Simulation summary

1. tetragonal MgSc2S3 in I4/mmm, spin-orbit: if heavy: r²SCAN phonon-limited resistivity at room temperature along the most conductive direction (r2SCAN, with any spin-orbit correction) 28.93 micro-ohm cm, resistivity anisotropy ρ_max/ρ_min (r2SCAN, with any spin-orbit correction) 15.00, phonon-limited resistivity at 77 K from the Ziman formula (r2SCAN, including any spin-orbit correction) 5.99 micro-ohm cm, temperature coefficient of the phonon-limited resistivity at room temperature (r2SCAN, with any spin-orbit correction) 0.368 % per K, τ_Drude (300 K, r2SCAN, SOC-corrected where applicable) 6.6 fs, ωp (r2SCAN + SOC correction, if any) 4.21 eV
2. hexagonal Ti3Rh2In3 in P-62m, spin-orbit: if heavy: r²SCAN phonon-limited resistivity at room temperature along the most conductive direction (r2SCAN, with any spin-orbit correction) 29.56 micro-ohm cm, resistivity anisotropy ρ_max/ρ_min (r2SCAN, with any spin-orbit correction) 3.35, phonon-limited resistivity at 77 K from the Ziman formula (r2SCAN, including any spin-orbit correction) 7.92 micro-ohm cm, phonon-limited (1/ρ)(dρ/dT) at room temperature 0.366 % per K, τ_Drude (300 K, r2SCAN, SOC-corrected where applicable) 14.1 fs, ωp (r2SCAN + SOC correction, if any) 2.50 eV
3. trigonal Ti4Al2ON in P-3m1: r²SCAN phonon-limited resistivity at room temperature along the most conductive direction (r2SCAN, with any spin-orbit correction) 37.16 micro-ohm cm
4. Sc2AsS in I41/amd, spin-orbit: if heavy: r²SCAN phonon-limited resistivity at room temperature along the most conductive direction (r2SCAN, with any spin-orbit correction) 18.65 micro-ohm cm, resistivity anisotropy ρ_max/ρ_min (r2SCAN, with any spin-orbit correction) 1.05, phonon-limited resistivity at 77 K from the Ziman formula (r2SCAN, including any spin-orbit correction) 2.07 micro-ohm cm, temperature coefficient of the phonon-limited resistivity at room temperature (r2SCAN, with any spin-orbit correction) 0.383 % per K, τ_Drude (300 K, r2SCAN, SOC-corrected where applicable) 11.1 fs, ωp (r2SCAN + SOC correction, if any) 4.83 eV
5. orthorhombic LaRu2C2 in Fddd: r²SCAN phonon-limited resistivity at room temperature along the most conductive direction (r2SCAN, with any spin-orbit correction) 52.17 micro-ohm cm
6. hexagonal Sc2InS in P63/mmc, spin-orbit: if heavy: r²SCAN phonon-limited resistivity at room temperature along the most conductive direction (r2SCAN, with any spin-orbit correction) 29.97 micro-ohm cm, resistivity anisotropy ρ_max/ρ_min (r2SCAN, with any spin-orbit correction) 2.17, electron-phonon resistivity at 77 K in the Ziman approximation 6.25 micro-ohm cm, temperature coefficient of the phonon-limited resistivity at room temperature (r2SCAN, with any spin-orbit correction) 0.363 % per K, τ_Drude (300 K, r2SCAN, SOC-corrected where applicable) 11.4 fs, ωp (r2SCAN + SOC correction, if any) 3.42 eV
7. orthorhombic Ca3ScPd4 in Pmmm, spin-orbit: if heavy: r²SCAN phonon-limited resistivity at room temperature along the most conductive direction (r2SCAN, with any spin-orbit correction) 9.65 micro-ohm cm, resistivity anisotropy ρ_max/ρ_min (r2SCAN, with any spin-orbit correction) 1.11, phonon-limited resistivity at 77 K from the Ziman formula (r2SCAN, including any spin-orbit correction) 2.09 micro-ohm cm, temperature coefficient of the phonon-limited resistivity at room temperature (r2SCAN, with any spin-orbit correction) 0.347 % per K, electron mean free time in the Drude model at room temperature 23.5 fs, Drude plasma frequency calculated with r2SCAN 4.53 eV
8. cubic ScNi2Ge in Fm-3m, spin-orbit: if heavy: r²SCAN phonon-limited resistivity at room temperature along the most conductive direction (r2SCAN, with any spin-orbit correction) 97.61 micro-ohm cm, resistivity anisotropy ρ_max/ρ_min (r2SCAN, with any spin-orbit correction) 1.00, phonon-limited resistivity at 77 K from the Ziman formula (r2SCAN, including any spin-orbit correction) 21.75 micro-ohm cm, temperature coefficient of the phonon-limited resistivity at room temperature (r2SCAN, with any spin-orbit correction) 0.341 % per K, τ_Drude (300 K, r2SCAN, SOC-corrected where applicable) 3.2 fs, ωp (r2SCAN + SOC correction, if any) 3.95 eV
9. tetragonal Er2Cu2In in P4/mbm: r²SCAN phonon-limited resistivity at room temperature along the most conductive direction (r2SCAN, with any spin-orbit correction) 27.42 micro-ohm cm
10. CrB-type vanadium monoboride in Cmcm: r²SCAN phonon-limited resistivity at room temperature along the most conductive direction (r2SCAN, with any spin-orbit correction) 8.86 micro-ohm cm
11. D022 VNi3: r²SCAN phonon-limited resistivity at room temperature along the most conductive direction (r2SCAN, with any spin-orbit correction) 13.02 micro-ohm cm
12. rhombohedral Pd3Se8 in R-3: r²SCAN phonon-limited resistivity at room temperature along the most conductive direction (r2SCAN, with any spin-orbit correction) 94.67 micro-ohm cm
13. hexagonal V3GaC2 in P63/mmc: r²SCAN phonon-limited resistivity at room temperature along the most conductive direction (r2SCAN, with any spin-orbit correction) 21.01 micro-ohm cm
14. orthorhombic La3ZnO in Cmcm, spin-orbit: if heavy: r²SCAN phonon-limited resistivity at room temperature along the most conductive direction (r2SCAN, with any spin-orbit correction) 94.38 micro-ohm cm, resistivity anisotropy ρ_max/ρ_min (r2SCAN, with any spin-orbit correction) 1.26, phonon-limited resistivity at 77 K from the Ziman formula (r2SCAN, including any spin-orbit correction) 23.20 micro-ohm cm, temperature coefficient of the phonon-limited resistivity at room temperature (r2SCAN, with any spin-orbit correction) 0.345 % per K, electron mean free time in the Drude model at room temperature 5.43 fs, Drude plasma frequency calculated with r2SCAN 2.88 eV
15. rock salt vanadium carbide in Fm-3m: r²SCAN phonon-limited resistivity at room temperature along the most conductive direction (r2SCAN, with any spin-orbit correction) 34.71 micro-ohm cm
16. orthorhombic Nb5B6 in Cmmm: r²SCAN phonon-limited resistivity at room temperature along the most conductive direction (r2SCAN, with any spin-orbit correction) 11.09 micro-ohm cm
17. ZrNbC2 in R-3m: r²SCAN phonon-limited resistivity at room temperature along the most conductive direction (r2SCAN, with any spin-orbit correction) 20.12 micro-ohm cm
18. Ca2LaGa4 in Immm: r²SCAN phonon-limited resistivity at room temperature along the most conductive direction (r2SCAN, with any spin-orbit correction) 37.60 micro-ohm cm
19. Y2SiSe in Cmcm: r²SCAN phonon-limited resistivity at room temperature along the most conductive direction (r2SCAN, with any spin-orbit correction) 27.31 micro-ohm cm
20. rhombohedral Ti3VC3N in R3m, spin-orbit: if heavy: r²SCAN phonon-limited resistivity at room temperature along the most conductive direction (r2SCAN, with any spin-orbit correction) 33.36 micro-ohm cm, resistivity anisotropy ρ_max/ρ_min (r2SCAN, with any spin-orbit correction) 1.07, phonon-limited resistivity at 77 K from the Ziman formula (r2SCAN, including any spin-orbit correction) 2.06 micro-ohm cm, phonon-limited (1/ρ)(dρ/dT) at room temperature 0.473 % per K, τ_Drude (300 K, r2SCAN, SOC-corrected where applicable) 8.6 fs, ωp (r2SCAN + SOC correction, if any) 4.08 eV
21. tetragonal ScGeO in P4/nmm: r²SCAN phonon-limited resistivity at room temperature along the most conductive direction (r2SCAN, with any spin-orbit correction) 8.61 micro-ohm cm
22. hexagonal V2PdN in P63/mmc: r²SCAN phonon-limited resistivity at room temperature along the most conductive direction (r2SCAN, with any spin-orbit correction) 20.18 micro-ohm cm
23. Sc5Se4S in R-3m, spin-orbit: if heavy: r²SCAN phonon-limited resistivity at room temperature along the most conductive direction (r2SCAN, with any spin-orbit correction) 57.54 micro-ohm cm, resistivity anisotropy ρ_max/ρ_min (r2SCAN, with any spin-orbit correction) 1.48, phonon-limited resistivity at 77 K from the Ziman formula (r2SCAN, including any spin-orbit correction) 11.93 micro-ohm cm, temperature coefficient of the phonon-limited resistivity at room temperature (r2SCAN, with any spin-orbit correction) 0.352 % per K, τ_Drude (300 K, r2SCAN, SOC-corrected where applicable) 3.7 fs, ωp (r2SCAN + SOC correction, if any) 4.51 eV
24. tetragonal CaHo2Zn3 in P4/mmm: r²SCAN phonon-limited resistivity at room temperature along the most conductive direction (r2SCAN, with any spin-orbit correction) 39.56 micro-ohm cm